Simulation summary

Within strained cells' levels (r2SCAN, without spin-orbit coupling), monoclinic YBi₃S₆ (P2₁/m) is found to have an electrons' deformation potential of 1.9 eV.
Within strained cells' levels (r2SCAN, without spin-orbit coupling), rock-salt SrTe (Fm-3m) is found to have an electrons' deformation potential of 3.7 eV.
Within strained cells' levels (r2SCAN, without spin-orbit coupling), SrGeSe2 (Pmc21) is found to have an electrons' deformation potential of 2.1 eV.
monoclinic Ag₂CdSiTeS₃ (Cm) was studied in strained cells' levels (r2SCAN, without spin-orbit coupling), where its electrons' deformation potential equals 4.6 eV.
Within strained cells' levels (r2SCAN, without spin-orbit coupling), ZrSe2 (P-3m1) is found to have an electrons' deformation potential of 3.2 eV.
monoclinic Ag₂Ga₂SeS₃ (C2) was studied in strained cells' levels (r2SCAN, without spin-orbit coupling), where its electrons' deformation potential equals 5.9 eV.
Within strained cells' levels (r2SCAN, without spin-orbit coupling), tetragonal Be₂GeSiAs₄ (I4̄) is found to have an electrons' deformation potential of 0.7 eV.
MgTe (F-43m) (temperature: 600, bands: hse06, carriers: electrons, doping: 19) was studied in strained cells' levels (r2SCAN, without spin-orbit coupling), where its electrons' deformation potential equals 3.4 eV.